Simulation summary

At the r²SCAN+rVV10 level, Al(NMe2)3 adsorbed on Si(100)-(2×1), with one OH and one H on each dimer, and every OH on the same side of the row (adsorbed as the whole molecule, 0.85 per square nanometre) (remark: at best metastable, as a reacted form is lower in r2SCAN+rVV10) shows an E_def,surf of 0.40 eV, an energy cost of distorting the adsorbate from its free geometry to its adsorbed geometry of 0.69 eV, a ΔE_int of the deformed adsorbate and slab of -2.61 eV and an adsorption energy contribution from nonlocal vdW correlation of -0.53 eV. According to r²SCAN+rVV10, Cr(CO)6 adsorbed on the amorphous SiO2 surface carrying 4.1 OH per square nanometre (adsorbed as the whole molecule, 0.69 per square nanometre) (remark: one small patch, and a learned potential made the glass; the surface is metastable, as it has a lower form) has an E_def,surf of 0.03 eV, an energy cost of distorting the adsorbate from its free geometry to its adsorbed geometry of 0.04 eV, a ΔE_int of the deformed adsorbate and slab of -0.81 eV and an adsorption energy contribution from nonlocal vdW correlation of -0.47 eV. At the r²SCAN+rVV10 level, Ta(NMe2)5 adsorbed on amorphous HfO2 with 6.7 OH per nm² (coverage 0.84 per nm², intact) (remark: one small patch, and a learned potential made the glass; a bond of the surface opens) shows an E_def,surf of 1.22 eV, an energy cost of distorting the adsorbate from its free geometry to its adsorbed geometry of 1.80 eV, a ΔE_int of the deformed adsorbate and slab of -4.73 eV and an adsorption energy contribution from nonlocal vdW correlation of -0.82 eV. According to r²SCAN+rVV10, atomic O adsorbed on fluorinated α-Al2O3(0001), with 5.1 terminal F and 5.1 bridging F per nm² (coverage of 0.73 nm⁻²) (remark: a bond of the surface opens) has an E_def,surf of 2.09 eV, a ΔE_int of the deformed adsorbate and slab of -3.42 eV, an adsorption energy contribution from nonlocal vdW correlation of -0.10 eV, an adsorption ΔZPE of 0.09 eV and a harmonic wavenumber of the highest-frequency adsorbate mode of 982 cm⁻¹.